DFT results

Formula  Symmetry  Functional  Remark  Alloy formation enthalpy from the R3m parent compounds CoPd2Ni and PtPd2Ni [meV atom⁻¹]
rhombohedral CoNi2Pd4Pt  R3m, no. 160  LDA  doubtful: it includes the strain energy of another functional's geometry  2.214